Relaxed structures from a DFT study of the gas-phase insertion BCl3 + SiHCl → BCl2SiHCl2

They can include metastable forms and fragments. Learned potentials proposed many of the starting structures.

The reactants' complex (1 B, 4 Cl, 1 H and 1 Si atoms, singlet), relaxed in ωB97X-D3(BJ):
7
pbc="F F F"
Cl -2.166 -1.179 0.062
B -0.487 -0.647 -0.209
Cl 0.728 -1.821 -0.75
Cl -0.46 0.959 -1.32
Si 0.22 1.558 0.786
H -0.083 -0.142 0.918
Cl 2.247 1.272 0.514
